Computed values

| formula | space group | case | method | remark | result |
|---|---|---|---|---|---|
| trigonal V6C5 | - | (0001) surface, top layer half a plane of C, then 3 V | DFT-r2SCAN | - | electron work function 5.41 eV |
| orthorhombic Cu2SiSeS2 | Imm2, orthorhombic | silicon on the copper site (Si_Cu), at the chemical potential limit most favorable to the defect | r2SCAN with HSE06 band edges | further charges may be stable | formation energy at the VBM for charge state +3 2.02 eV; formation energy at the VBM for charge state +2 2.16 eV; formation energy at the VBM for charge state +1 2.27 eV; formation energy at the VBM for charge state 0 3.30 eV; formation energy at the VBM for charge state -1 4.38 eV; formation energy at the VBM for charge state -2 6.42 eV |
| orthorhombic ScMn2 | Cmcm, orthorhombic | (110) surface, top layer Sc2Mn, then 2 Mn | DFT-r2SCAN | - | sphere-integrated magnetisation of the outermost manganese atoms 4.02 μ_B |
| orthorhombic Mg2ZnSeS2 | Cmc21, orthorhombic | holmium dopant on a zinc site (Ho_Zn), at the chemical potential limit most favorable to the defect | r2SCAN with HSE06 band edges | further charges may be stable | formation energy with the Fermi level at midgap 0.66 eV |